Simulation summary

SrAg2CoF8 in P1
functional: r²SCAN+U
NN Co–F separation: 1.88 angstrom
NN Ag–F separation: 2.02 angstrom
NN Sr–F separation: 2.43 angstrom

Ir2ScSi2 in P4/nmm, no. 129
functional: r2SCAN meta-GGA
NN Ir–Si separation: 2.31 angstrom
NN Sc–Ir separation: 3.06 angstrom

Ru3PtAl4 in R-3m
functional: r2SCAN meta-GGA
NN Ru–Al separation: 2.53 angstrom
NN Pt–Al separation: 2.61 angstrom

NiCo2S4 in P4122
functional: r2SCAN meta-GGA
NN Co–S separation: 2.20 angstrom
NN Ni–S separation: 2.29 angstrom

In2CaAs2 in P63/mmc, no. 194
functional: r²SCAN+rVV10
NN In–As separation: 2.69 angstrom
NN Ca–As separation: 3.01 angstrom

K4Tl3ScO8 in R-3m
functional: r2SCAN meta-GGA
NN Sc–O separation: 2.19 angstrom
NN Tl–O separation: 2.29 angstrom
NN K–O separation: 2.69 angstrom

KPb2SbCl8 in P2/m
functional: r²SCAN+rVV10
NN Sb–Cl separation: 2.65 angstrom
NN Pb–Cl separation: 2.80 angstrom
NN K–Cl separation: 3.02 angstrom

Y4CSe3 in I4/mmm, no. 139
functional: r2SCAN meta-GGA
NN Y–C separation: 2.40 angstrom
NN Y–Se separation: 2.81 angstrom

IrCo2Ti3 in P-3m1, no. 164
functional: r2SCAN meta-GGA
NN Ti–Co separation: 2.56 angstrom
NN Ti–Ir separation: 2.62 angstrom

Cu6MnCm4S10 in P-1
functional: r2SCAN meta-GGA
NN Cu–S separation: 2.25 angstrom
NN Mn–S separation: 2.54 angstrom
Cm–S nearest-neighbor distance: 2.81 angstrom

VCo2Ni5 in Fmm2
functional: r2SCAN meta-GGA
distance between nearest nickel atoms: 2.43 angstrom
distance between nearest cobalt atoms: 2.45 angstrom
NN V–Ni separation: 2.45 angstrom

PtYGe2 in Cmcm, no. 63
functional: r2SCAN meta-GGA
NN Pt–Ge separation: 2.42 angstrom
NN Y–Ge separation: 3.17 angstrom